HF on O/Ru(0001) at an O precoverage of 13.8 atoms/nm², slab cell with a surface area of 1.02 nm²; RPBE//rev-vdW-DF2 (remark: the same calculation in rev-vdW-DF2 missed its lab check on clean surfaces); ΔE_ads (negative for stable adsorption): -0.01 eV; change in adsorption energy relative to the clean surface (positive = weaker binding): -0.05 eV
CO2(ads) on (Ni,Si)-terminated NiSi(111) with CO(ads) already present at 8.6 nm⁻², slab cell with a surface area of 1.16 nm²; RPBE//rev-vdW-DF2 (remark: the same calculation in rev-vdW-DF2 missed its lab check on clean surfaces; the layer rearranges into a higher form than its reference, and a lower one may exist); ΔE_ads (negative for stable adsorption): 0.54 eV; change in adsorption energy relative to the clean surface (positive = weaker binding): 0.84 eV